Calculated properties

YAlTe2 (space group Pm) / PBEsol / lattice parameter along the a axis: 4.161 Å / b-axis length: 4.254 Å / lattice parameter c: 6.125 Å / ρ: 6.042 g cm⁻³ / avg. NN distance r_NN: 2.840 Å / angle between the a and c axes of the conventional cell: 109.9 deg
cubic SrRuO₃ / r²SCAN / lattice parameter along the a axis: 3.938 Å / ρ: 6.434 g cm⁻³ / avg. NN distance r_NN: 2.132 Å / average distance between Ru and its 6 nearest neighbours: 1.969 Å; vs observed: SrRuO3 (orthorhombic, Pnma): density 6.484 g/cm³
Na₂O (space group No. 225) / r²SCAN / lattice parameter along the a axis: 5.490 Å / ρ: 2.487 g cm⁻³ / avg. NN distance r_NN: 2.377 Å / average distance between O and its 8 nearest neighbours: 2.377 Å; vs observed: a = 5.56 Å (fcc, 298 K), density 2.36 g/cm³
YSc₅WO₁₂ (space group No. 1), +2% equibiaxial strain in (001) / r²SCAN / lattice parameter along the a axis: 6.181 Å / b-axis length: 6.277 Å / lattice parameter c: 6.112 Å / ρ: 5.041 g cm⁻³ / avg. NN distance r_NN: 2.018 Å / shortest center-to-vertex distance in the O coordination polyhedron: 1.906 Å
InGa₃AsSb₃ (space group No. 8) / r²SCAN / lattice parameter along the a axis: 6.274 Å / b-axis length: 5.477 Å / lattice parameter c: 10.90 Å / ρ: 6.775 g cm⁻³ / avg. NN distance r_NN: 2.771 Å / angle between the a and c axes of the conventional cell: 91.04 deg
SnSSe (space group Pmn21) / r2SCAN+D3(BJ) / lattice parameter along the a axis: 3.746 Å / b-axis length: 6.471 Å / lattice parameter c: 12.23 Å / ρ: 5.147 g cm⁻³ / avg. NN distance r_NN: 2.615 Å
Al₃P₂As (space group No. 44), at 3 gigapascals / r²SCAN / lattice parameter along the a axis: 3.875 Å / b-axis length: 11.62 Å / lattice parameter c: 5.478 Å / ρ: 2.932 g cm⁻³ / avg. NN distance r_NN: 2.357 Å / shortest center-to-vertex distance in the Al coordination polyhedron: 2.345 Å
Ca3Tl3SeS2Cl3 (space group Cm), -1% uniaxial strain along [100] / r2SCAN+rVV10 / lattice parameter along the a axis: 6.989 Å / b-axis length: 12.26 Å / lattice parameter c: 8.166 Å / ρ: 4.867 g cm⁻³ / avg. NN distance r_NN: 2.837 Å / shortest center-to-vertex distance in the Se coordination polyhedron: 2.905 Å
Al3PSb2 (space group Imm2), +1.5% biaxial strain in the (001) plane / r²SCAN / lattice parameter along the a axis: 4.261 Å / b-axis length: 12.79 Å / lattice parameter c: 5.847 Å / ρ: 3.704 g cm⁻³ / avg. NN distance r_NN: 2.491 Å / shortest center-to-vertex distance in the Sb coordination polyhedron: 2.656 Å
Mg₆IrRh₂Cu₃ (space group No. 12), at 6 gigapascals / r²SCAN / lattice parameter along the a axis: 8.610 Å / b-axis length: 6.091 Å / lattice parameter c: 6.726 Å / ρ: 7.205 g cm⁻³ / avg. NN distance r_NN: 2.629 Å / shortest center-to-vertex distance in the Mg coordination polyhedron: 2.627 Å
AgCuAl₂Te₄ (space group No. 82) / r²SCAN / lattice parameter along the a axis: 6.188 Å / lattice parameter c: 12.12 Å / ρ: 5.265 g cm⁻³ / avg. NN distance r_NN: 2.632 Å / shortest center-to-vertex distance in the Te coordination polyhedron: 2.601 Å / distance from tellurium to the furthest atom in its first coordination sphere: 2.770 Å
HgZn₇S₆Te₂ (space group No. 156), +3% equibiaxial strain in (0001) / r²SCAN / lattice parameter along the a axis: 4.101 Å / lattice parameter c: 25.74 Å / ρ: 4.898 g cm⁻³ / avg. NN distance r_NN: 2.398 Å / shortest center-to-vertex distance in the Te coordination polyhedron: 2.581 Å / distance from tellurium to the furthest atom in its first coordination sphere: 2.646 Å
B₃N₂P (space group No. 119), uniaxial strain ε = -0.8% along [110] / r²SCAN / lattice parameter along the a axis: 2.776 Å / lattice parameter c: 11.88 Å / ρ: 3.316 g cm⁻³ / avg. NN distance r_NN: 1.673 Å / shortest center-to-vertex distance in the B coordination polyhedron: 1.633 Å / distance from boron to the furthest atom in its first coordination sphere: 1.639 Å
In₄P₃Sb (space group No. 38) / r²SCAN / lattice parameter along the a axis: 4.288 Å / b-axis length: 8.595 Å / lattice parameter c: 12.15 Å / ρ: 4.997 g cm⁻³ / avg. NN distance r_NN: 2.593 Å / shortest center-to-vertex distance in the In coordination polyhedron: 2.547 Å
BaBiBO₄ (space group No. 12) / r²SCAN / lattice parameter along the a axis: 13.18 Å / b-axis length: 5.163 Å / lattice parameter c: 6.572 Å / ρ: 6.377 g cm⁻³ / avg. NN distance r_NN: 1.770 Å / angle between the a and c axes of the conventional cell: 101.2 deg
Ca2AuSb (space group Fm-3m) / r²SCAN / lattice parameter along the a axis: 7.490 Å / ρ: 6.306 g cm⁻³ / avg. NN distance r_NN: 3.243 Å
Mg₂Cd₃S₄Se (space group No. 160), +0.75% equibiaxial strain in (101̄0) / HSE06 / lattice parameter along the a axis: 4.120 Å / lattice parameter c: 51.09 Å / ρ: 3.905 g cm⁻³ / avg. NN distance r_NN: 2.518 Å / shortest center-to-vertex distance in the S coordination polyhedron: 2.459 Å / distance from sulfur to the furthest atom in its first coordination sphere: 2.561 Å
AuGaTe₂ (space group No. 1), +0.5% equibiaxial strain in (001) / r2SCAN+D3(BJ) / lattice parameter along the a axis: 4.361 Å / b-axis length: 7.536 Å / lattice parameter c: 8.154 Å / ρ: 7.311 g cm⁻³ / avg. NN distance r_NN: 2.576 Å / shortest center-to-vertex distance in the Au coordination polyhedron: 2.506 Å
Cd₂HgZnS₄ (space group No. 160), uniaxial strain ε = +3% along [11̄00] / HSE06 / lattice parameter along the a axis: 4.161 Å / lattice parameter c: 39.95 Å / ρ: 5.264 g cm⁻³ / avg. NN distance r_NN: 2.476 Å / shortest center-to-vertex distance in the Cd coordination polyhedron: 2.534 Å / distance from cadmium to the furthest atom in its first coordination sphere: 2.549 Å
NbMoN (space group No. 129), -1% equibiaxial strain in (001) / r²SCAN / lattice parameter along the a axis: 3.060 Å / lattice parameter c: 7.848 Å / ρ: 9.168 g cm⁻³ / avg. NN distance r_NN: 2.169 Å / shortest center-to-vertex distance in the N coordination polyhedron: 2.162 Å / distance from nitrogen to the furthest atom in its first coordination sphere: 2.290 Å; vs observed: unstrained NbMoN (P4/nmm): a = 3.095, c = 7.799 Å
CsK₂RbAu₂P₂ (space group No. 6) / HSE06 / lattice parameter along the a axis: 6.326 Å / b-axis length: 6.495 Å / lattice parameter c: 6.425 Å / ρ: 4.960 g cm⁻³ / avg. NN distance r_NN: 2.917 Å / angle between the a and c axes of the conventional cell: 107.4 deg
MgCd₃F₈ (space group No. 71) / r²SCAN / lattice parameter along the a axis: 6.790 Å / b-axis length: 7.044 Å / lattice parameter c: 7.071 Å / ρ: 5.042 g cm⁻³ / avg. NN distance r_NN: 2.085 Å
SnPtS2Se2 (space group P-3m1) / r2SCAN+D3(BJ) / lattice parameter along the a axis: 3.687 Å / lattice parameter c: 11.46 Å / ρ: 6.598 g cm⁻³ / avg. NN distance r_NN: 2.541 Å / shortest center-to-vertex distance in the Pt coordination polyhedron: 2.504 Å / distance from platinum to the furthest atom in its first coordination sphere: 2.504 Å
B2 IrAl / r²SCAN / lattice parameter along the a axis: 2.993 Å / ρ: 13.58 g cm⁻³ / avg. NN distance r_NN: 2.592 Å / shortest center-to-vertex distance in the Al coordination polyhedron: 2.592 Å / distance from aluminum to the furthest atom in its first coordination sphere: 2.592 Å; vs observed: a = 2.977 Å (B2), density 13.709 g/cm³ (X-ray)